DFT results

HfO2(001) (monoclinic, aminated, 3.8 bridging NH2 + 3.8 bridging OH per nm²), surface Hf atom (bonded to 5 O and N, and to O of the adsorbate; 1.3 Å below the adsorbate-free surface's top heavy atom) beside intact adsorbed RuO4, 0.95 nm⁻² coverage by PBEsol ΔSCF on r2SCAN+rVV10 geometries (remark: its lab check passed, but had no case like this; the surface is metastable, as it has a lower form; less sure for a transition metal in a compound) => Hf 4f7/2 BE shift from the substrate signal -0.16 eV